First-principles data

We ran r²SCAN on Cu<sub>3</sub>IrZr<sub>4</sub> (R-3m) and found that its interband contribution to ε<sub>2</sub> at 3 eV is 8.4 and its interband contribution to ε<sub>2</sub> at 5 eV is 11.
We ran r2SCAN+rVV10 on C<sub>14</sub>H<sub>22</sub>N<sub>8</sub>O<sub>12</sub> (P-1) and found that its hull distance is 453 meV per atom, its cohesive energy is 4.40 eV per atom and its crystal density is 1.64 g/cm^3.
We ran r2SCAN+rVV10 on Cs<sub>2</sub>TaI<sub>4</sub>Br<sub>2</sub> (C2/m, #12) and found that its valence-band separation E<sub>v1</sub> − E<sub>v2</sub> within the VBM spin channel is 1.17 eV.
When AgSbTe (C2/m) is calculated with r2SCAN+rVV10, the single-crystal elastic constant C46 is -9.8 GPa.
We ran r²SCAN on MgSc<sub>3</sub>N (Pm-3m) and found that its B<sub>0</sub> is 96 GPa.
We ran r2SCAN+rVV10 on KNH2 (P21/m) and found that its valence band DOS mass is 4.6 m₀, its valence-band effective DOS at room temperature is 2.5e+20 cm^-3 and its energy separation between the two highest valence bands is 0.24 eV.
When In<sub>9</sub>Co<sub>4</sub>Ti<sub>11</sub> (Cmmm) is calculated with r²SCAN, the ΔH<sub>f</sub> is -0.28 eV per atom.
When Cr<sub>3</sub>Co<sub>5</sub>O<sub>16</sub> (Cm) is calculated with r2SCAN+U, the number of 3d electrons per cobalt atom in filled states is 7.0, the DOS-weighted average of E − E<sub>F</sub> over occupied Co 3d states is -3.17 eV, the number of 3d electrons per chromium atom in filled states is 3.9, the DOS-weighted average of E − E<sub>F</sub> over occupied Cr 3d states is -3.48 eV, the number of 2p electrons per oxygen atom in filled states is 4.8 and the DOS-weighted average of E − E<sub>F</sub> over occupied O 2p states is -3.53 eV.
We ran r²SCAN on NbVFe4 (F-43m) and found that its Nb 4d PDOS at E<sub>F</sub> (states/eV/Nb atom) is 0.97, its V 3d PDOS at E<sub>F</sub> (states/eV/V atom) is 1.32 and its Fe 3d PDOS at E<sub>F</sub> (states/eV/Fe atom) is 0.69.
When AlRuCe<sub>2</sub> (P6<sub>3</sub>cm) is calculated with r²SCAN, the μ_0M_s is 0.12 T and the spin polarization of the density of states at the Fermi level is 32 %.
When ZnSr<sub>3</sub>Sb<sub>2</sub>O<sub>9</sub> (P-3m1) is calculated with r²SCAN, the B<sub>0</sub> is 151 GPa.
When C<sub>6</sub>H<sub>12</sub>CaO<sub>14</sub>P<sub>2</sub> (P-1) is calculated with r2SCAN+rVV10, the K/μ is 1.67, the longitudinal elastic wave velocity (v<sub>l</sub>) is 4.28 km s⁻¹, the transverse acoustic velocity is 2.47 km s⁻¹, the average acoustic velocity is 2.74 km s⁻¹, the Debye temperature is 383 K and the κ<sub>L</sub>,min is 1.1 W/(m K).
When CaOHBr (P6<sub>3</sub>mc) is calculated with HSE06, the calculated minimum direct band gap is 5.78 eV, the calculated E<sub>g</sub> (with SOC) is 5.60 eV and the calculated spin-orbit-corrected direct band-gap energy is 5.60 eV.
We ran r²SCAN on Ru<sub>6</sub>Ag<sub>4</sub>O<sub>19</sub> (I23) and found that its Bader volume averaged over Ag sites is 18.8 Å3, its Bader volume averaged over Ru sites is 9.5 Å3 and its Bader volume averaged over O sites is 12.3 Å3.
When CaSeO<sub>4</sub> (P2<sub>1</sub>/c) is calculated with r²SCAN, the number of 4p electrons per selenium atom in filled states is 1.4, the centroid of the occupied Se 4p PDOS (E<sub>VBM</sub> = 0) is -5.08 eV, the number of 2p electrons per oxygen atom in filled states is 5.0 and the centroid of the occupied O 2p PDOS (E<sub>VBM</sub> = 0) is -1.93 eV.
When PaHgCuTe<sub>3</sub> (P2<sub>1</sub>/m) is calculated with r2SCAN+rVV10, the CBM effective mass is 9.60 m₀.